crystal  system  method  remark  ε(+1/0) − E_VBM, a-InGaZn₄O₇ [eV]
an O vacancy near the interface of amorphous Al2O3 on amorphous InGaZn4O7  0.4 Å into the amorphous Al2O3 from interface 2  r2SCAN meta-GGA  one site in one model; a metastable level in HSE06; the defect moves or rebonds away from this site; the same calculation in HSE06 missed its lab check  0.50